Calculated properties

## ZrPtSi (space group F-43m), (110) surface, 6.4 Å film
PBEsol results
work function: 3.96 eV